| compound | case | theory | remark | oxygen partial atomic charge (IAO scheme, ground state) [e] |
|---|---|---|---|---|
| amorphous Al2O3 capped with amorphous HfO2 | O atom (bonded to 4 Hf at 2.06 to 2.50 Å; 2.6 Å from the defect's centre; 4.3 Å into the amorphous HfO2 from the interface) at an O vacancy (charge 0; 5.1 Å into the amorphous HfO2 from the interface) in a stack | HSE06 | one small model of the interface | -0.79 |